Computed values

We ran hybrid DFT (HSE06) on a (112̄0) slab of trigonal Al₃As₃InP [P3m1] (6.1 Å thin film) and found that its γ_surf is 0.70 J/m^2.